compound & symmetry & theory & formation energy from the elements [eV per atom] \\
\hline
Ca3Ni8Pt & R-3m & PBEsol & -0.26 \\
Sr2RhGa & R3m & rev-vdW-DF2 & -0.48 \\